Computed values

According to HSE06, interstitial H near the GeO2/Ge(110) interface (0.9 Å deep in the amorphous GeO2 measured from interface #2, number of O bonds 1 for charge +1 e and 1 for charge -1 e) (remark: one site in one model; a metastable level; includes a wider rearrangement of the stack; the H stays a proton, with its electrons on the stack's own atoms; this method missed its lab check) has a 0/-1 trap level above the germanium valence band edge of 0.37 eV, a depth of the (0/-1) transition level below the Ge conduction band edge of 0.29 eV, an E_t − E_v (0/-1), a-GeO2 of 3.76 eV and a trap depth below the conduction band of amorphous GeO2, 0/-1 transition of 1.42 eV.